First-principles data

| Compound | System | Theory | Remark | ΔEB(O 1s, initial state) with respect to the pristine-film O average [eV] | Initial-state chemical shift of the O 1s XPS binding energy from the same atom's defect-free value [eV] |
|---|---|---|---|---|---|
| amorphous indium gallium zinc oxide with an atomic ratio of In:Ga:Zn = 1:3:6 | O atom (bonded to 2 Ga and 1 Zn; 2.92 Å from the defect) at an O vacancy (charge 0; the missing O was bonded to 4 Zn; nearest metals Zn at 1.6 Å, Zn at 1.8 Å, Zn at 1.8 Å, Zn at 2.9 Å and Zn at 3.1 Å) | r²SCAN | not checked against measurements; a learned potential made the glass; with the core hole its sign may differ | 0.44 | -0.01 |
| amorphous InGaO_x (In/Ga = 2/1) | O atom (bonded to 4 In; 3.57 Å from the defect) at interstitial H (charge +1; as a hydroxyl; nearest metals In at 2.5 Å, Ga at 2.6 Å, In at 2.6 Å, Ga at 2.8 Å and In at 2.8 Å) | r²SCAN | not checked against measurements; a learned potential made the glass; without the cell's charged background, about 0.2 eV higher per unit of positive charge; with the core hole its sign may differ | 0.47 | 0.06 |
| amorphous indium gallium zinc oxide with an atomic ratio of In:Ga:Zn = 2:1:3 | O atom (bonded to 2 In and 2 Zn; 3.29 Å from the defect) at an O vacancy holding one H (charge +1; as H on metal; the missing O was bonded to 2 In and 2 Zn; nearest metals Zn at 1.8 Å, In at 2.0 Å, In at 2.5 Å, Zn at 2.7 Å and In at 3.5 Å) | r²SCAN | not checked against measurements; a learned potential made the glass; without the cell's charged background, about 0.2 eV higher per unit of positive charge; with the core hole its sign may differ | 0.15 | 0.15 |
| amorphous InZnO_x (In/Zn = 2/1) | O atom (bonded to 2 In and 1 Zn; 2.39 Å from the defect) at an O vacancy (charge 0; the missing O was bonded to 3 In and 1 Zn; nearest metals Zn at 1.8 Å, In at 1.8 Å, In at 2.5 Å, In at 2.7 Å and Zn at 3.8 Å) | r²SCAN | not checked against measurements; a learned potential made the glass; with the core hole its sign may differ | 0.06 | 0.20 |
| amorphous indium gallium zinc oxide with an atomic ratio of In:Ga:Zn = 1:3:2 | O atom (bonded to 2 Ga and 2 Zn; 3.48 Å from the defect) at interstitial H (charge -1; as a hydroxyl; nearest metals Zn at 2.4 Å, Ga at 2.4 Å, In at 2.7 Å, Zn at 2.8 Å and Zn at 2.8 Å) | r²SCAN | not checked against measurements; a learned potential made the glass; metals trap two of the electrons, and in HSE06 such forms are almost never as stable as charge +1; without the cell's charged background, about 0.2 eV higher per unit of positive charge; with the core hole its sign may differ | 0.46 | 0.00 |
| InGaZnO4 with an amorphous structure | O atom (bonded to 1 In and 2 Ga; 2.92 Å from the defect) at an O vacancy holding one H (charge -1; as H on metal; the missing O was bonded to 1 Ga and 3 Zn; nearest metals Zn at 1.6 Å, Zn at 1.8 Å, Ga at 1.9 Å, Zn at 2.0 Å and In at 3.4 Å) | r²SCAN | not checked against measurements; a learned potential made the glass; metals trap two of the electrons, and in HSE06 such forms are almost never as stable as charge +1; without the cell's charged background, about 0.2 eV higher per unit of positive charge; with the core hole its sign may differ | -0.28 | 0.02 |
| amorphous indium gallium zinc oxide with an atomic ratio of In:Ga:Zn = 3:2:1 | O atom (bonded to 3 In and 1 Ga; 3.72 Å from the defect) at interstitial H (charge -1; as H on metal; nearest metals In at 1.8 Å, In at 2.2 Å, Zn at 2.8 Å, In at 3.2 Å and Ga at 3.4 Å) | r²SCAN | not checked against measurements; a learned potential made the glass; usually not the lowest form at this charge; without the cell's charged background, about 0.2 eV higher per unit of positive charge; with the core hole its sign may differ | -0.32 | -0.24 |
| amorphous GaZnO_x (Ga/Zn = 2/1) | O atom (neighbours Ga at 1.83 Å (which has 4 O), Zn at 1.87 Å (3 O), Ga at 1.87 Å (5 O); 2.49 Å from the defect) at interstitial H (charge -1; as H on metal; nearest metals Ga at 1.6 Å, Zn at 1.9 Å, Ga at 3.0 Å, Ga at 3.3 Å and Ga at 3.6 Å) | r²SCAN | not checked against measurements; a learned potential made the glass; usually not the lowest form at this charge; includes a lasting rearrangement of the glass; without the cell's charged background, about 0.2 eV higher per unit of positive charge; with the core hole its sign may differ | -0.48 | -0.49 |
| amorphous Ga-Zn oxide (Ga:Zn = 1:2) | O atom (bonded to 1 Ga and 3 Zn; 3.76 Å from the defect) at interstitial H (charge -1; as a hydroxyl; nearest metals Zn at 2.2 Å, Zn at 2.4 Å, Zn at 2.4 Å, Zn at 2.5 Å and Zn at 2.6 Å) | r²SCAN | not checked against measurements; a learned potential made the glass; metals trap two of the electrons, and in HSE06 such forms are almost never as stable as charge +1; includes a lasting rearrangement of the glass; without the cell's charged background, about 0.2 eV higher per unit of positive charge; with the core hole its sign may differ | 0.03 | -0.28 |
| amorphous In-Ga-Zn oxide (In:Ga:Zn = 3:1:1) | O atom (bonded to 3 In and 1 Ga; 2.73 Å from the defect) (the lower in shift of 2 such) at an O vacancy (charge +2; the missing O was bonded to 4 In; nearest metals In at 2.2 Å, In at 2.6 Å, In at 2.7 Å, In at 3.1 Å and In at 3.6 Å) | r²SCAN | not checked against measurements; a learned potential made the glass; without the cell's charged background, about 0.2 eV higher per unit of positive charge; with the core hole its sign may differ | 0.74 | 0.30 |
| Ga2O3 with an amorphous structure | O atom (bonded to 3 Ga; 2.09 Å from the defect) at an O vacancy holding one H (charge -1; as H on metal; the missing O was bonded to 3 Ga; nearest metals Ga at 1.4 Å, Ga at 1.7 Å, Ga at 2.1 Å, Ga at 3.1 Å and Ga at 3.5 Å) | r²SCAN | not checked against measurements; a learned potential made the glass; metals trap two of the electrons; without the cell's charged background, about 0.2 eV higher per unit of positive charge; with the core hole its sign may differ | -0.29 | 0.27 |
| amorphous InGaO_x (In/Ga = 1/1) | O atom (bonded to 1 In and 2 Ga; 3.46 Å from the defect) at interstitial H (charge -1; as a hydroxyl; nearest metals Ga at 2.3 Å, In at 2.6 Å, In at 2.7 Å, Ga at 2.7 Å and Ga at 2.7 Å) | r²SCAN | not checked against measurements; a learned potential made the glass; metals trap two of the electrons, and in HSE06 such forms are almost never as stable as charge +1; includes a lasting rearrangement of the glass; without the cell's charged background, about 0.2 eV higher per unit of positive charge; with the core hole its sign may differ | -0.65 | -0.26 |
| amorphous InZnO_x (In/Zn = 1/2) | O atom (bonded to 1 In and 3 Zn; to 4 Zn without the defect; 2.11 Å from the defect) at an O vacancy (charge +2; the missing O was bonded to 1 In and 3 Zn; nearest metals Zn at 1.6 Å, Zn at 2.2 Å, Zn at 2.2 Å, In at 3.2 Å and In at 3.3 Å) | r²SCAN | not checked against measurements; a learned potential made the glass; includes a lasting rearrangement of the glass; without the cell's charged background, about 0.2 eV higher per unit of positive charge; with the core hole its sign may differ | 0.04 | 0.29 |
| amorphous InGaO_x (In/Ga = 1/5) | O atom (bonded to 1 In and 2 Ga; 2.33 Å from the defect) at interstitial H (charge +1; as a hydroxyl; nearest metals Ga at 2.3 Å, In at 2.4 Å, Ga at 2.5 Å, In at 2.7 Å and Ga at 2.8 Å) | r²SCAN | not checked against measurements; a learned potential made the glass; without the cell's charged background, about 0.2 eV higher per unit of positive charge; with the core hole its sign may differ | -0.32 | 0.24 |
| amorphous Ga-Zn oxide (Ga:Zn = 5:1) | O atom (bonded to 3 Ga; 2.82 Å from the defect) at an O vacancy with one H 3.9 Å away (charge -1; as H on metal; the missing O was bonded to 2 Ga and 2 Zn; the metals nearest to the vacant site are Ga at 1.4 Å, Ga at 1.7 Å, Ga at 2.1 Å, Ga at 3.0 Å and Ga at 3.6 Å) | r²SCAN | not checked against measurements; a learned potential made the glass; metals trap two of the electrons; without the cell's charged background, about 0.2 eV higher per unit of positive charge; with the core hole its sign may differ | 0.16 | -0.19 |
| amorphous indium gallium zinc oxide with an atomic ratio of In:Ga:Zn = 4:2:3 | O atom (bonded to 1 In and 3 Zn; 3.71 Å from the defect) at an O vacancy holding one H (charge -1; as H on metal; the missing O was bonded to 1 In, 1 Ga and 1 Zn; nearest metals Ga at 1.8 Å, Zn at 2.5 Å, In at 2.6 Å, Zn at 3.0 Å and In at 3.5 Å) | r²SCAN | not checked against measurements; a learned potential made the glass; it may ionize in a larger cell; metals trap two of the electrons, and in HSE06 such forms are almost never as stable as charge +1; without the cell's charged background, about 0.2 eV higher per unit of positive charge; with the core hole its sign may differ | 0.01 | 0.04 |
| amorphous GaZnO_x (Ga/Zn = 1/5) | O atom (bonded to 4 Zn; 3.17 Å from the defect) at an O vacancy (charge 0; the missing O was bonded to 4 Zn; nearest metals Zn at 1.3 Å, Zn at 1.7 Å, Zn at 1.8 Å, Zn at 2.9 Å and Zn at 3.5 Å) | r²SCAN | not checked against measurements; a learned potential made the glass; with the core hole its sign may differ | 0.20 | -0.07 |
| amorphous In-Zn oxide (In:Zn = 1:1) | O atom (bonded to 3 In and 1 Zn; 2.47 Å from the defect) at an O vacancy (charge +2; the missing O was bonded to 4 In; nearest metals In at 2.3 Å, In at 2.5 Å, In at 2.7 Å, In at 2.8 Å and Zn at 3.1 Å) | r²SCAN | not checked against measurements; a learned potential made the glass; includes a lasting rearrangement of the glass; without the cell's charged background, about 0.2 eV higher per unit of positive charge; with the core hole its sign may differ | 0.03 | 0.22 |
| amorphous indium gallium zinc oxide with an atomic ratio of In:Ga:Zn = 2:3:1 | O atom (bonded to 1 In and 2 Ga; 3.63 Å from the defect) at interstitial H (charge +1; as a hydroxyl; nearest metals Ga at 2.4 Å, Ga at 2.5 Å, Ga at 3.2 Å, Ga at 3.2 Å and In at 3.5 Å) | r²SCAN | not checked against measurements; a learned potential made the glass; includes a lasting rearrangement of the glass; without the cell's charged background, about 0.2 eV higher per unit of positive charge; with the core hole its sign may differ | -0.28 | -0.04 |
| amorphous indium gallium zinc oxide with an atomic ratio of In:Ga:Zn = 1:2:1 | O atom (bonded to 2 In and 2 Ga; 2.92 Å from the defect) at an O vacancy holding one H (charge +1; as H on metal; the missing O was bonded to 1 In, 1 Ga and 1 Zn; nearest metals Zn at 2.0 Å, Ga at 2.0 Å, In at 2.9 Å, Ga at 3.1 Å and Ga at 3.2 Å) | r²SCAN | not checked against measurements; a learned potential made the glass; without the cell's charged background, about 0.2 eV higher per unit of positive charge; with the core hole its sign may differ | 0.28 | 0.09 |
| amorphous indium gallium zinc oxide with an atomic ratio of In:Ga:Zn = 1:1:4 | O atom (bonded to 1 Ga and 2 Zn; 2.65 Å from the defect) at an O vacancy holding two H (charge 0; as two H on metals; the missing O was bonded to 2 In and 2 Zn; nearest metals In at 2.0 Å, Zn at 2.1 Å, Zn at 2.2 Å, In at 2.9 Å and Ga at 3.1 Å) | r²SCAN | not checked against measurements; a learned potential made the glass; with the core hole its sign may differ | -0.11 | 0.12 |
| amorphous InGaO_x (In/Ga = 1/2) | O atom (neighbours Ga at 1.80 Å (which has 4 O), Ga at 1.85 Å (4 O), In at 2.22 Å (6 O); 3.24 Å from the defect) at an O vacancy holding one H (charge +1; as H on metal; the missing O was bonded to 3 Ga; nearest metals Ga at 1.9 Å, Ga at 1.9 Å, Ga at 2.6 Å, In at 3.2 Å and Ga at 3.3 Å) | r²SCAN | not checked against measurements; a learned potential made the glass; without the cell's charged background, about 0.2 eV higher per unit of positive charge; with the core hole its sign may differ | 0.16 | -0.29 |
| amorphous In-Zn oxide (In:Zn = 1:3) | O atom (bonded to 2 In and 2 Zn; 2.92 Å from the defect) at an O vacancy holding one H (charge +1; as H on metal; the missing O was bonded to 4 Zn; nearest metals Zn at 1.9 Å, Zn at 2.0 Å, Zn at 2.0 Å, Zn at 3.0 Å and Zn at 3.5 Å) | r²SCAN | not checked against measurements; a learned potential made the glass; without the cell's charged background, about 0.2 eV higher per unit of positive charge; with the core hole its sign may differ | -0.18 | 0.04 |
| amorphous indium gallium zinc oxide with an atomic ratio of In:Ga:Zn = 1:4:1 | O atom (bonded to 2 Ga and 1 Zn; 3.89 Å from the defect) at an O vacancy (charge +2; the missing O was bonded to 2 Ga and 1 Zn; nearest metals Zn at 2.0 Å, Ga at 2.4 Å, Ga at 3.0 Å, Zn at 3.5 Å and In at 3.6 Å) | r²SCAN | not checked against measurements; a learned potential made the glass; without the cell's charged background, about 0.2 eV higher per unit of positive charge; with the core hole its sign may differ | -0.14 | 0.01 |